r²SCAN run on Cl replacing Cu at the metastable configuration of the θ-CuAl₂ Σ5 (310)[001] symmetric tilt GB, solute at its minimum-energy site, area per solute 0.91 nm² (remark: a lower structure may exist) finished: distance between the chlorine solute and its closest aluminum neighbor = 2.23 Å, Cl solute Voronoi volume = 22.4 Å^3
r²SCAN run on Cl substituting for Ru at the Σ9 (221)[1-10] symmetric tilt grain boundary in CsCl-type RuAl, most stable site, one solute atom per 0.80 nm² finished: distance between the chlorine solute and its closest aluminum neighbor = 2.34 Å, distance between the chlorine solute and its closest ruthenium neighbor = 2.37 Å, atoms-in-molecules (AIM) charge of the Cl solute atom = -0.88 e, Cl solute Voronoi volume = 15.9 Å^3